At the HISS level, SnAu2Lu2 (space group No. 136) shows a theoretical VBM–CBM gap of 0.00 eV.